Calculated properties

With PBE, we obtain for TiPtSiGe (space group Pmn21, No. 31) a ΔEf of -0.5 eV/atom.

Calculations on a sheet of BiSbI6 (space group R3) (2 layers) with PBEsol+D3 yield an ionization potential (IP) of 6.3 eV.

With PBE+D4, we obtain for the (111) surface of antifluorite Rb2S (space group Fm-3m) (9.0 Å film) an electron affinity of 1.1 eV.

Calculations on a (100) slab of ZrCuSiP (space group P4/nmm, No. 129) (3.6 Å film) with PBEsol yield a surface formation energy of 1.8 J/m^2.